- zinc-blende GaP [F-43m], Sc on Ga's site: DFT (r2SCAN) QTAIM charge of the Sc atom with the defect in the 0 charge state 1.71 e
- ordered Mg0.5Zn0.5Se [No. 115], Sc replacing Mg (Sc(Mg)), chemically ordered alloy: r2SCAN+rVV10 QTAIM charge of the Sc atom with the defect in the +1 charge state 1.80 e